With GGA-PBEsol, we obtain for As substituting for B in CuBS2 (space group I-42d) (1 in 10) a substitution energy of 2.7 eV. With HSE, we obtain for N replacing O (4-fold site) in nickel copper oxide (NiCu3O6) (space group #65) (1/18 substitution) (remark: doubtful: it includes the strain energy of another functional's geometry) a substitution energy of 4.6 eV.